[r2SCAN+rVV10] ZrCp(NMe2)3 adsorbed on bare GaAs(110), coverage 0.74 per nm², intact: length of the shortest adsorbate-to-surface Zr-As bond = 3.26 Å, length of the shortest adsorbate-to-surface N-Ga bond = 2.02 Å, largest change in d(Zr–N) from the free to the adsorbed molecule = 0.323 Å, largest change in d(Zr–C) from the free to the adsorbed molecule = -0.045 Å, largest change in d(C–N) from the free to the adsorbed molecule = 0.029 Å